Compound; Space group; Theory; Lowest zone-center optical phonon frequency (negative if imaginary) [cm⁻¹]
B3PAs2; Imm2; r²SCAN; 190.8